When the band of the N-H stretch of weakly hydrogen-bonded NH bonded to two Si (3 modes per cell) at the reacting site after the step N-H* + HfCl4 → N-HfCl3* + HCl on β-Si3N4(10-10) (NH2: 4.5 nm⁻², NH: 4.5 nm⁻²) (1.3 nm² cell) is calculated with r2SCAN+rVV10 (remark: the product may have lower forms), the average length of the stretching bonds is 1.014 angstrom, the longitudinal Cartesian force constant between the bonded atoms is 40.7 eV/Å² and the H-bond contact distance between H and Cl is 2.50 angstrom.